DFT results

[PBEsol] thortveitite-type Cd2As2O7 (space group C2/m), (110) surface, 10.9 Å film: mean NN distance = 1.809 Å, slab thickness d between the centres of the outermost atoms = 10.03 Å, min. internuclear distance = 1.700 Å
[PBE+D3(BJ)] Sn2GeSe6 (space group P-31m), sheet, 1 layer: mean NN distance = 2.619 Å, geometric thickness (center to center of the outermost atoms) = 3.137 Å, lattice constant a = 6.498 Å
[PBEsol] Pt2GeSi (space group Pmc21), (010) surface, 6.0 Å film: mean NN distance = 2.377 Å, slab thickness d between the centres of the outermost atoms = 4.424 Å, min. internuclear distance = 2.324 Å
[PBEsol] orthorhombic NiGe(001) slab, 11.5 Å slab: mean NN distance = 2.330 Å, slab thickness d between the centres of the outermost atoms = 10.25 Å, min. internuclear distance = 2.316 Å
[PBE] Heusler LuCu2In(110) slab (space group Fm-3m, #225), 4.6 Å slab: mean NN distance = 2.765 Å, slab thickness d between the centres of the outermost atoms = 2.614 Å, min. internuclear distance = 2.753 Å
[PBEsol] Ba2YTaO6 (space group Fm-3m), (110) surface, 6.0 Å film: mean NN distance = 2.105 Å, slab thickness d between the centres of the outermost atoms = 5.091 Å, min. internuclear distance = 1.851 Å
[PBEsol] orthorhombic PtSi (space group Pnma), (001) surface, 11.9 Å film: mean NN distance = 2.405 Å, slab thickness d between the centres of the outermost atoms = 10.82 Å, min. internuclear distance = 2.367 Å
[PBEsol] Ni2ZnGa, slab model of the (110) surface, about 8 Å thick, with lead in place of the outermost gallium: mean NN distance = 2.439 Å, geometric thickness (center to center of the outermost atoms) = 7.769 Å, nearest-neighbour distance from a substitution site to the rest of the slab = 2.697 Å
[PBE] FeB-type TiSi (space group Pnma), (010) surface, 3.6 Å film: mean NN distance = 2.489 Å, slab thickness d between the centres of the outermost atoms = 2.117 Å, min. internuclear distance = 2.400 Å
[PBEsol] BaPbSn2S4 (space group C2/m), (010) surface, 8.4 Å film: mean NN distance = 2.680 Å, slab thickness d between the centres of the outermost atoms = 7.048 Å, min. internuclear distance = 2.586 Å
[PBEsol] MgZnHgTe3(100) slab (space group Imm2, #44), 11.2 Å slab: mean NN distance = 2.689 Å, slab thickness d between the centres of the outermost atoms = 9.600 Å, min. internuclear distance = 2.583 Å
[PBE] LaSbTe(100) slab (space group P4/nmm, #129), 11.1 Å slab: mean NN distance = 3.147 Å, slab thickness d between the centres of the outermost atoms = 9.109 Å, min. internuclear distance = 3.042 Å
[PBEsol] Ga2Al2As3Sb(11-20) slab (space group R3m, #160), 4.1 Å slab: mean NN distance = 2.430 Å, slab thickness d between the centres of the outermost atoms = 2.985 Å, min. internuclear distance = 2.401 Å
[PBEsol] Ti2HfCN2(010) slab (space group Imm2, #44), 8.7 Å slab: mean NN distance = 2.077 Å, slab thickness d between the centres of the outermost atoms = 6.611 Å, min. internuclear distance = 1.989 Å
[PBE] Al2CS(11-20) slab (space group R3m, #160), 13.8 Å slab: mean NN distance = 2.026 Å, slab thickness d between the centres of the outermost atoms = 12.66 Å, min. internuclear distance = 1.847 Å
[PBEsol] FeCo5(11-20) slab (space group P-6m2, #187), 7.4 Å slab: mean NN distance = 2.365 Å, slab thickness d between the centres of the outermost atoms = 6.159 Å, min. internuclear distance = 2.347 Å